First-principles data

TASK on r2SCAN geometries predicts that hexagonal AlN (P63mc) with Tl substituting for 2.78% of the Al atoms (1.3×10²¹ cm⁻³) (regularly spaced neutral dopants, constrained to the pristine r2SCAN cell, no SO coupling) (remark: not checked against measurements) has a calculated centroid of the Tl s-derived gap state above the VBM of 4.80 eV, a calculated bottom of the Tl s in-gap level, above E<sub>VBM</sub> of 4.56 eV, a calculated top of the in-gap Tl s band above the valence band maximum of 4.91 eV, a fractional occupation of the Tl s level in the band gap of 0.0 % and a Tl-projected weight of the Tl s-derived gap state of 41 %.